When NdPdGa3 intermetallic (I-4m2) is calculated with r2SCAN, the ρ is 8.05 g cm⁻³, the energy above the convex hull of competing phases is 34 meV per atom and the DOS(EF) is 0.35 per eV per atom.
We ran r2SCAN on Sr2AgZn7 intermetallic (P-4m2) and found that its ρ is 6.02 g cm⁻³, its energy above the convex hull of competing phases is 37 meV per atom, its atomisation energy per atom is 1.90 eV atom⁻¹ and its DOS(EF) is 0.52 per eV per atom.
When β-Ga2O3 is calculated with r2SCAN, the ρ is 5.90 g cm⁻³, the energy above the convex hull of competing phases is -333 meV per atom and the atomisation energy per atom is 4.88 eV atom⁻¹. In the lab, it shows a density of 5.88 g/cm³ (β, X-ray density) and a cohesive energy of 4.94 eV per atom (heats of formation).
When SrYBiSe4 (P2/m) is calculated with r2SCAN+rVV10, the ρ is 5.50 g cm⁻³ and the atomisation energy per atom is 4.41 eV atom⁻¹.
When zinc-blende BP (F-43m) is calculated with r2SCAN+rVV10, the ρ is 2.98 g cm⁻³, the energy above the convex hull of competing phases is -305 meV per atom and the atomisation energy per atom is 5.42 eV atom⁻¹. In experiments on BP (F-43m), the density is 2.9 g/cm³ and the cohesive energy is 229 kcal/mol (four-coordinate structure).
When Nb3Mo3Al2 intermetallic (R32) is calculated with r2SCAN, the ρ is 7.94 g cm⁻³, the energy above the convex hull of competing phases is 30 meV per atom, the atomisation energy per atom is 5.66 eV atom⁻¹ and the DOS(EF) is 0.94 per eV per atom.
We ran r2SCAN on Sr8Y3Cu8ZrNb4O32 (Cm) and found that its ρ is 5.88 g cm⁻³, its energy above the convex hull of competing phases is 39 meV per atom, its atomisation energy per atom is 5.84 eV atom⁻¹ and its DOS(EF) is 0.08 per eV per atom.
When Ag3AsSe3 (R3c) is calculated with r2SCAN+rVV10, the ρ is 6.55 g cm⁻³, the energy above the convex hull of competing phases is 20 meV per atom and the atomisation energy per atom is 3.06 eV atom⁻¹.
We ran r2SCAN on Y3CoAl3 intermetallic (Imm2) and found that its ρ is 4.30 g cm⁻³, its energy above the convex hull of competing phases is 62 meV per atom, its atomisation energy per atom is 4.36 eV atom⁻¹ and its DOS(EF) is 0.62 per eV per atom.
We ran r2SCAN on Tl2Se3 (thallium selenide) (C2/c) and found that its ρ is 7.44 g cm⁻³, its energy above the convex hull of competing phases is 37 meV per atom and its atomisation energy per atom is 2.61 eV atom⁻¹.
When MgPa2O6 (magnesium protactinium oxide) (Immm) is calculated with r2SCAN, the ρ is 8.72 g cm⁻³, the energy above the convex hull of competing phases is -10 meV per atom and the atomisation energy per atom is 7.16 eV atom⁻¹.
When HfZrN (hafnium zirconium nitride) (P3m1) is calculated with r2SCAN, the ρ is 9.85 g cm⁻³, the energy above the convex hull of competing phases is 20 meV per atom, the atomisation energy per atom is 6.96 eV atom⁻¹ and the DOS(EF) is 0.82 per eV per atom.
We ran r2SCAN on Sr2La8TiSi5O26 (P1) and found that its ρ is 5.23 g cm⁻³, its energy above the convex hull of competing phases is 10 meV per atom and its atomisation energy per atom is 6.82 eV atom⁻¹.
When SmCuPb intermetallic (P6_3mc) is calculated with r2SCAN, the ρ is 10.02 g cm⁻³ and the DOS(EF) is 0.127 per eV per atom.
We ran r2SCAN+rVV10 on Ag2MgSiTe4 (I-4) and found that its ρ is 5.25 g cm⁻³, its energy above the convex hull of competing phases is 17 meV per atom and its atomisation energy per atom is 3.16 eV atom⁻¹.
When NaAlH4 (I41/a) is calculated with r2SCAN+rVV10, the ρ is 1.35 g cm⁻³, the energy above the convex hull of competing phases is -10 meV per atom and the atomisation energy per atom is 2.58 eV atom⁻¹. As measured, it has a density of 1.28 g/cm³ (tetragonal).
We ran r2SCAN on half-Heusler LiGaSn and found that its ρ is 5.12 g cm⁻³, its energy above the convex hull of competing phases is -50 meV per atom, its atomisation energy per atom is 2.87 eV atom⁻¹ and its DOS(EF) is 0.03 per eV per atom.
We ran r2SCAN+U on Li16Mn7MoTe8O48 (R3) and found that its ρ is 5.19 g cm⁻³ and its energy above the convex hull of competing phases is 76 meV per atom.
We ran r2SCAN+U on La2FeGaO6 (lanthanum iron gallium oxide) (P2_1/c) and found that its ρ is 6.88 g cm⁻³ and its energy above the convex hull of competing phases is 11 meV per atom.
When Cu8Hg3Ge4RuTe8S8 (Imm2) is calculated with r2SCAN, the ρ is 6.13 g cm⁻³, the energy above the convex hull of competing phases is 129 meV per atom and the atomisation energy per atom is 3.18 eV atom⁻¹.
We ran r2SCAN on MgAl30N32Po (P-43m) (no spin) and found that its ρ is 3.60 g cm⁻³ and its atomisation energy per atom is 5.59 eV atom⁻¹.
When Sm3GaC (samarium gallium carbide) (Pm-3m) is calculated with r2SCAN, the ρ is 7.15 g cm⁻³, the energy above the convex hull of competing phases is 17 meV per atom and the DOS(EF) is 0.25 per eV per atom.
We ran r2SCAN on MgNiIn4 intermetallic (Cmcm) and found that its ρ is 7.00 g cm⁻³, its energy above the convex hull of competing phases is 47 meV per atom, its atomisation energy per atom is 2.76 eV atom⁻¹ and its DOS(EF) is 0.34 per eV per atom.
We ran r2SCAN on Hf15AuC8N8 (P1) and found that its ρ is 13.08 g cm⁻³, its energy above the convex hull of competing phases is 127 meV per atom, its atomisation energy per atom is 7.56 eV atom⁻¹ and its DOS(EF) is 0.19 per eV per atom.